[r2SCAN-L] Sn₃RhCa₄ (space group #25): calculated VBM–CBM gap = 0.00 eV